Q: What does LAK with a full core hole on r2SCAN geometries give for an O atom (neighbours Ga at 1.85 Å (which has 4 O), Zn at 1.99 Å (4 O), In at 2.04 Å (5 O)) in low-density amorphous InGaZnO₄ (4.75 g/cm³) (defect-free, quenched sample 6, 1 eV broadening, energy scale calibrated to ZnO's measured peak) (remark: such values missed their lab check; a learned potential made the glass)?
A: The onset of the O K-edge absorption (where the cross-section reaches 0.25 Mb) is 531.76 eV, the centroid of the O K-edge absorption (over 528 to 548 eV) is 538.42 eV, the peak energy of the O K-edge absorption (1st of 4 peaks) is 533.9 eV, the peak energy of the O K-edge absorption (2nd of 4 peaks) is 537.9 eV, the peak energy of the O K-edge absorption (3rd of 4 peaks) is 542.7 eV and the peak energy of the O K-edge absorption (4th of 4 peaks) is 545.3 eV.

Task: estimate the LAK with a full core hole on r2SCAN geometries result for an O atom (neighbours Zn at 1.87 Å (which has 4 O), Zn at 1.89 Å (4 O), Zn at 1.89 Å (4 O)) in a-InZnO (In:Zn = 1:5) (defect-free, quenched sample 1, rearranged to a lower form, 1 eV broadening, energy scale calibrated to ZnO's measured peak) (remark: such values missed their lab check; a learned potential made the glass).
Answer: onset of the O K-edge absorption (where the cross-section reaches 0.25 Mb) 531.53 eV, centroid of the O K-edge absorption (over 528 to 548 eV) 538.78 eV, peak energy of the O K-edge absorption (1st of 3 peaks) 535.0 eV, peak energy of the O K-edge absorption (2nd of 3 peaks) 537.9 eV and peak energy of the O K-edge absorption (3rd of 3 peaks) 545.6 eV

Q: What does r2SCAN with half a core hole give for an O atom (neighbours Ga at 1.81 Å (which has 4 O), Ga at 1.86 Å (4 O), Zn at 1.91 Å (4 O)) in a-GaZnO (Ga:Zn = 2:1) (defect-free, quenched sample 7, 1 eV broadening, energy scale calibrated to ZnO's measured peak) (remark: such values missed their lab check; a learned potential made the glass)?
A: The onset of the O K-edge absorption (where the cross-section reaches 0.25 Mb) is 533.43 eV, the centroid of the O K-edge absorption (over 528 to 548 eV) is 539.16 eV, the peak energy of the O K-edge absorption (1st of 2 peaks) is 537.4 eV and the peak energy of the O K-edge absorption (2nd of 2 peaks) is 546.6 eV.

Task: estimate the LAK with a full core hole on r2SCAN geometries result for an O atom (neighbours Ga at 1.85 Å (which has 5 O), Ga at 1.86 Å (4 O), Zn at 2.05 Å (5 O), Ga at 2.07 Å (6 O)) in amorphous In-Ga-Zn oxide (In:Ga:Zn = 1:4:1) (defect-free, quenched sample 7, 1 eV broadening, energy scale calibrated to ZnO's measured peak) (remark: such values missed their lab check; a learned potential made the glass).
Answer: onset of the O K-edge absorption (where the cross-section reaches 0.25 Mb) 533.26 eV, centroid of the O K-edge absorption (over 528 to 548 eV) 539.46 eV, peak energy of the O K-edge absorption (1st of 4 peaks) 535.0 eV, peak energy of the O K-edge absorption (2nd of 4 peaks) 541.3 eV, peak energy of the O K-edge absorption (3rd of 4 peaks) 543.7 eV and peak energy of the O K-edge absorption (4th of 4 peaks) 547.3 eV